hybrid DFT (HSE06) predicts that a neutral strontium interstitial in AuSr2 (Pnnm, orthorhombic) (Au-rich case, periodic cell with 24 atoms) (remark: doubtful: it includes the strain energy of another functional's geometry) has a defect formation energy of 1.67 eV.
DFT (PBEsol) predicts that a neutral vacant palladium site (next to 6 Au, 3 In and 3 Pd) in Au3In2Pd4 (C2/m, monoclinic) (36-atom supercell, elemental reference states) has a defect formation energy of 1.08 eV.
DFT (PBEsol) predicts that a neutral Mo vacancy (next to 12 Fe and 4 Mo) in ScMo3Fe8 (P3m1) (36-atom cell, from the pure elements) (remark: doubtful) has a defect formation energy of 3.27 eV.
DFT (r2SCAN) predicts that neutral interstitial hydrogen in Ir2RuY4 (R-3m, rhombohedral) (28-atom supercell, elemental reference states) has a defect formation energy of -0.72 eV.
PET-OMat-S (machine-learned potential) predicts that a neutral Pt vacancy in PtSnS (Pca21) (24-atom cell, from the pure elements) has a defect formation energy of 2.69 eV.
DFT-LDA gives a neutral sulfur antisite on the selenium site (site 1 of 2) in CdS4Se2Zn5 (Pm, monoclinic) (24-atom supercell, elemental reference states) (remark: doubtful: it includes the strain energy of another functional's geometry) a defect formation energy of -0.33 eV.
DFT (PBEsol) predicts that a neutral Mg vacancy (site 2 of 2) in Mg3Hf2TaN6 (C2/m) (36-atom cell, from the pure elements) has a defect formation energy of 2.35 eV.
DFT (r2SCAN) gives a neutral vacant selenium site (site 4 of 4) in zinc selenide (R3m, rhombohedral) (Se-rich case, periodic cell with 32 atoms) a defect formation energy of 3.89 eV.
DFT-LDA predicts that a neutral vacant aluminum site in Al3VZr2 (R-3m, rhombohedral) (24-atom supercell, elemental reference states) has a defect formation energy of 2.74 eV.
DFT (r2SCAN) gives a neutral vacant zinc site in Mg7Zn (P-6m2, hexagonal) (Zn-rich case, periodic cell with 48 atoms) (remark: doubtful) a defect formation energy of 0.96 eV.
r2SCAN+SOC gives a neutral antimony antisite on the palladium site (site 2 of 3) in Pd4Sb4Sr3 (Pmmm, orthorhombic) (33-atom supercell, elemental reference states) (remark: doubtful: it includes the strain energy of another functional's geometry) a defect formation energy of 1.62 eV.
r2SCAN+D4 predicts that a neutral mercury antisite on the cadmium site (site 1 of 2) in Cd3HgSe4 (Pmc21, orthorhombic) (32-atom supercell, elemental reference states) has a defect formation energy of 1.03 eV.
r2SCAN+SOC gives a neutral vacant niobium site in B3NbSc (Cmcm, orthorhombic) (50-atom supercell, elemental reference states) (remark: doubtful: it includes the strain energy of another functional's geometry) a defect formation energy of 5.27 eV.
DFT (PBEsol) gives a neutral vacant silicon site in GeO4Si (P-421m, tetragonal) (24-atom supercell, elemental reference states) a defect formation energy of 14.34 eV.
r2SCAN+SOC predicts that a neutral Cl vacancy (site 2 of 3) in La4InCl5 (C2/m) (30-atom cell, from the pure elements) (remark: doubtful: it includes the strain energy of another functional's geometry) has a defect formation energy of 4.55 eV.
DFT (PBEsol) predicts that a neutral In vacancy (site 8 of 8) in In4P3As (Pm) (32-atom cell, from the pure elements) has a defect formation energy of 3.54 eV.
hybrid DFT (HSE06) predicts that a neutral vacant zirconium site (site 1 of 3) in C5HfZr5 (P-1, triclinic) (33-atom supercell, elemental reference states) (remark: doubtful: it includes the strain energy of another functional's geometry) has a defect formation energy of 5.81 eV.
TPSS predicts that a neutral Li interstitial in HfSiC2 (P-4m2) (32-atom cell, from the pure elements) (remark: doubtful: it includes the strain energy of another functional's geometry) has a defect formation energy of -0.11 eV.
GAM gives a neutral vacant platinum site (6-fold site) in BiPt2Se3 (R-3m, rhombohedral) (48-atom supercell, elemental reference states) (remark: doubtful: it includes the strain energy of another functional's geometry) a defect formation energy of -0.24 eV.
hybrid DFT (HSE06) predicts that a neutral Sc vacancy (site 2 of 2) in Sc3Ti2TaN6 (C2/m) (36-atom cell, from the pure elements) (remark: doubtful: it includes the strain energy of another functional's geometry) has a defect formation energy of 3.57 eV.
r2SCAN+rVV10 predicts that a neutral vacant germanium site in GeMn2Ni3 (R-3m, rhombohedral) (24-atom supercell, elemental reference states) (remark: doubtful: it includes the strain energy of another functional's geometry) has a defect formation energy of 2.77 eV.
PET-MAD-S 1.6 (machine-learned potential) predicts that a neutral tin antisite on the germanium site (next to 1 Se and 5 Te) in Ge4SeSn2Te5 (Pm, monoclinic) (24-atom supercell, elemental reference states) has a defect formation energy of -0.41 eV.
vdW-DF3-opt2 gives a neutral Au vacancy (7-fold site) in BaCa2Au2 (Cmc21) (30-atom cell, from the pure elements) (remark: doubtful: it includes the strain energy of another functional's geometry) a defect formation energy of 1.72 eV.
DFT (r2SCAN) gives a neutral vacant arsenic site in AlAsB4N4 (I-4m2, tetragonal) (50-atom supercell, elemental reference states) a defect formation energy of -3.34 eV.